Simulation summary

Calculations on monoclinic Hf3S2Se4Te2Zr (space group No. 8) with HSE06+D3(BJ) yield a ΔH_mix relative to Zr2SSe2Te (Pm) and Hf2SSe2Te (Pm) of 1.423 meV atom⁻¹.